Computed values

Calculations on NaLi2ScP2 (P-3m1) with HSE06 yield a calculated Eg of 0.94 eV.
With GGA-PBEsol, we obtain for Sr3Ca5As4 (C2) a calculated Eg of 0.00 eV.
Calculations on In3Ga2AsBi4 (Imm2) with HSE06 yield a calculated Eg of 0.00 eV.
With r²SCAN+rVV10, we obtain for NiVP2 (P6_3/mmc) a calculated Eg of 0.00 eV.
Calculations on TaCuPtPd (I-4m2) with HISS yield a calculated Eg of 0.00 eV.
With LC-ωPBE, we obtain for MoS3 (P63) a calculated Eg of 5.20 eV.
Calculations on Ta2Ti2CN3 (P3m1) with HSE06 yield a calculated Eg of 0.00 eV.
Calculations on Cs3NaMoWO8 (P3m1) with HSE06 yield a calculated Eg of 6.36 eV.
With sX-LDA, we obtain for K2LiTlI4 (P2/m) a calculated Eg of 3.46 eV.
With HSEsol, we obtain for SnC6Si (P3m1) a calculated Eg of 0.00 eV.
With HSE06, we obtain for AgCuPS4 (I-4) (-3% biaxial strain in the (001) plane) a calculated Eg of 0.00 eV.
Calculations on Ni2AuSn2 (P3m1) with HSE12 yield a calculated Eg of 0.00 eV.
With r²SCAN+D3(BJ)-ATM, we obtain for Cu2HgSnSe3Te (Cm) (under biaxial strain of -1.5% in the (010) plane) a calculated Eg of 0.00 eV.
With HSE06, we obtain for MgZn3S2Se2 (R3m) (uniaxial [0001] strain of -1%) a calculated Eg of 2.69 eV.
With GGA-PBEsol, we obtain for ScAlN2 (R3m) (under biaxial strain of -2% in the (11-20) plane) a calculated Eg of 2.87 eV.
With HISS, we obtain for Ba2CdIn (Immm) a calculated Eg of 0.00 eV.